Calculated properties

r2SCAN+rVV10 gives a surface Cu atom (bonded to 7 Cu, and to Al of the adsorbate; level with the adsorbate-free surface's top heavy atom; one of 2 alike) beside the adsorbed product of the step AlMe3 → AlMe2* + Me* on bare Cu(110) slab (coverage 0.93 per nm²) (remark: the product may have lower forms) a lower end of the Cu–Cu bond-length range of 2.46 Å, a largest bonded Cu–Cu distance of 2.58 Å and a r(Cu_surf–Al_ads) of 2.61 Å.